First-principles data

HSE06 hybrid DFT predicts that interstitial Au in 4H-SiC (space group P63mc) (4H polytype, charge +2, spin 1/2, about Cs symmetry, nucleus: C with 3 Si at 1.83 to 1.84 Å and 1 Au at 2.10 Å, with the most spin) has a carbon-13 contact hyperfine coupling of 28.2 MHz, a ¹³C anisotropic hyperfine parameter b (A∥ = a + 2b) of 33.8 MHz, a net unpaired spin inside the atomic Voronoi polyhedron of 0.355 electrons, a local s-channel spin population (PAW-sphere projection) of 0.010 electrons and a local p-channel spin population (PAW-sphere projection) of 0.191 electrons.